According to rev-vdW-DF2, Ta(HI)N adsorbed on the N-terminated (10-11) surface of ε-TaN has a shortest bond from adsorbate Ta to surface N of 2.17 Å, a shortest bond from adsorbate Ta to surface Ta of 2.67 Å, a shortest bond from adsorbate N to surface Ta of 2.07 Å, a Ta-I bond length within the adsorbate of 2.99 Å, a I-H bond length within the adsorbate of 1.67 Å and a Ta-N bond length within the adsorbate of 1.89 Å.